CH3C* → CH2C* + H* on Mo(111); RPBE//rev-vdW-DF2 (remark: not checked against measurements); reaction energy E_rxn, non-interacting separate adsorbates: -0.29 eV
the aqueous conversion of [SrF(H2O)7]⁺ (distorted square antiprismatic, singlet) to [SrF(H2O)5]⁺ (octahedral, singlet), balanced by liquid water; r2SCAN-D4/SMD//B3LYP-D4 with no outer waters (remark: not checked against measurements); Gibbs energy change under standard-state conditions at 25 °C: 19.0 kJ/mol
elementary step MoO(NH2)Cl2* → MoO(NH2)Cl* + Cl* on β-Mo2N(001) (Mo/N termination); optB88-vdW//rev-vdW-DF2 (remark: this method puts whole depositions too far uphill); reaction energy E_rxn, non-interacting separate adsorbates: 0.29 eV
Lu1 Ni1 [Pnma, No. 62], r2SCAN structure, axes b < c < a; HSE; areal ballistic conductance for transport normal to the (111) plane: 0.587 ×10¹⁵ S/m²
an isolated pair of neutral Se and Re atoms, lowest electronic state found; scalar-relativistic r2SCAN; highest occupied molecular orbital (HOMO) energy at r = 0.8 Å: -3.44 eV; highest occupied molecular orbital (HOMO) energy at r = 0.9 Å: -3.60 eV; highest occupied molecular orbital (HOMO) energy at r = 1 Å: -3.63 eV; highest occupied molecular orbital (HOMO) energy at r = 1.1 Å: -4.06 eV; highest occupied molecular orbital (HOMO) energy at r = 1.2 Å: -4.83 eV; highest occupied molecular orbital (HOMO) energy at r = 1.3 Å: -4.96 eV
gas-phase dissociative ionization e⁻ + CoCl2(PMe3) → CoCl2⁺ + PMe3 + 2 e⁻; r2SCAN-D4//ωB97X-D3(BJ) (remark: not checked against measurements); thermochemical reaction threshold ΔE(0 K): 11.44 eV
Si1 Ti1 [Pnma, No. 62], titanium–silicon divacancy; r²SCAN (remark: not checked against measurements; uses lower magnetic states in which it wasn't relaxed); pressure derivative of the migration enthalpy, ∂H_m/∂p, for hops along b: -4.2 Å^3; ν_0 (Vineyard), b-axis hop: 150 THz; unstable-mode frequency (magnitude) at the saddle point for diffusion along the b axis: 3.4 THz
loss of one I atom from adsorbed SiI2OCH3 to the surface, forming SiIOCH3* and I*, on Si-terminated TaSi2(10-12); rev-vdW-DF2 (remark: not checked against measurements; a pose with a barely broken bond is lower; the surface itself rearranges); reaction energy E_rxn, non-interacting separate adsorbates: -0.40 eV